Computed values

Compound & Space group & Method & Remark & Mixing energy relative to Ba$_2$CdSb$_2$ and Sr$_2$CdSb$_2$ in the Cmc21 structure [meV atom⁻¹] \\
\hline
Ba3SrCd2Sb4 & Cm & SCAN & doubtful: it includes the strain energy of another functional's geometry & -9.658 \\